First-principles data

PdV2N (P63/mmc)
functional: PET-MAD-S 1.6 (machine-learned potential)
bulk modulus K: 223 GPa

Sn2CdSrO6 (R3)
functional: PBEsol
bulk modulus K: 126 GPa